Computed values

## Tb2Mg3Ni2 (Cmmm)
r2SCAN results
density: 5.63 g/cm³
energy above competing phases: -1 meV/atom
states at Fermi level: 0.61 per eV per atom